Simulation summary

According to r²SCAN, a S-for-Br substitution in NaHClBr [Cm] (1 in 9) has a calculated width of the largest electronic gap close to E_F of 3.772 eV and a calculated gap between the highest occupied and lowest unoccupied levels of 1.355 eV.
According to HSE06, the (100) surface of BiCuSF2 [Cmcm] (7.7 Å film) has a calculated lowest direct bandgap of 3.438 eV.
According to r²SCAN, Ba2Sr3Ca [Amm2] has a calculated electronic band gap of 0.00 eV.
According to HISS, the (001) surface of TiSe2 [Fd-3m] (5.0 Å film) has an ionization energy of 6.28 eV.
According to r²SCAN, a Lu-for-Au substitution (next to 10 Au and 2 Sn) in zeta′-SnAu5 (1 in 20) has a unit-cell parameter a of 5.206 angstrom, a c of 14.39 angstrom, a mean dopant–neighbour distance over the 12 closest atoms of 3.001 angstrom and a relative variation of the volume per atom of 1.836 %.
In experiments on Co (fcc, Fm-3m), the work function is 5 eV. According to PBEsol, the (111) surface of Co (cobalt) [Fm-3m] (10.0 Å film) has a vacuum work function of 5.18 eV.
According to PBEsol, ordered PdGe0.5Si0.5 [P4mm] has a ΔH_f of -0.51 eV atom⁻¹.
According to r²SCAN, a neutral Ca interstitial in RuCaO4 [I4_1] (24-atom cell) has a maximum host-atom displacement Δr_max of 0.545 angstrom.
At the SevenNet-0 (machine-learned potential) level, a neutral Sb-on-Fe antisite in BaFe4Sb12 [Im-3] (34-atom cell, from the pure elements) shows an energy of formation of 1.32 eV.
At the PBEsol level, an isolated sheet of TiCl2 (titanium dichloride) shows a calculated width of the largest electronic gap close to E_F of 0.971 eV and a calculated gap between the highest occupied and lowest unoccupied levels of 0.971 eV.
At the r²SCAN level, a Li-for-Pt substitution (next to 11 Pt and 1 Ti) in Pt8Ti [I4/mmm] (4.17% Li) shows a unit-cell parameter a of 8.333 angstrom, a c of 3.898 angstrom, a mean dopant–neighbour distance over the 12 closest atoms of 2.752 angstrom and a relative variation of the volume per atom of -0.760 %.
At the PBEsol level, the (010) surface of SiC (silicon carbide) [Cm] (4.4 Å film) shows an average nearest-neighbour interatomic distance of 1.762 angstrom, an extent of the slab's atomic coordinates along the surface normal of 4.122 angstrom and a minimum distance between any two atoms of 1.536 angstrom.